According to DFT (PBEsol), the rutile polymorph of TiO2 ((100) film at -1% biaxial strain, space group Pnnm) (remark: not checked against measurements; its symmetry isn't settled) has an E(strained) − E(stress-free) of 6.0 meV per formula unit and an average in-plane stress (tensile positive) of -3.1 GPa.
At the DFT-LDA level, the Ruddlesden-Popper phase Sr4Ti3O10 ((001) film at 0% biaxial strain, space group Cmce) (remark: not checked against measurements) shows an E(strained) − E(stress-free) of 0.0 meV per formula unit and an average in-plane stress (tensile positive) of 0.0 GPa.